Pt5Se8Te2 (P3m1), neutral Pt vacancy (site 1 of 5), 45-atom cell, from the pure elements | r²SCAN+D3(BJ) | defect formation energy: 2.96 eV
Bi$_3$SbV$_4$O$_{16}$ (P2) | DFT-PBEsol (remark: doubtful: the cell and its end members may not have kept one structure) | BiVO$_4$–SbVO$_4$ mixing energy (Pbcn endmembers as reference): 0.685 meV atom⁻¹